DFT results

crystal & system & functional & remark & thermodynamically stable charge state with E_F at the 4H-SiC valence band maximum [e] & q at E_F = E_CBM (4H-SiC) [e] \\
\hline
near-interface V_Si-H defect at SiO2 on the polar faces of 4H-SiC & 0.7 Å from the SiO2/4H-SiC(0001) Si-face interface (interface 1), on the 4H-SiC side & DFT-r2SCAN & one site in one model; shallow levels aren't counted; the passivant doesn't stay bonded at the defect; the defect moves or rebonds away from this site; includes a wider rearrangement of the stack; its depth differs with its charge; a broken-symmetry spin state & 3 & -3 \\